First-principles data

am-InGaZnO4, Zn atom (bonded to 5 O at 1.93 to 2.25 Å), defect-free, quenched sample 3 by r2SCAN with semicore states (remark: such values missed their lab check; a learned potential made the glass) → zinc-67 quadrupolar coupling C_Q -31.7 MHz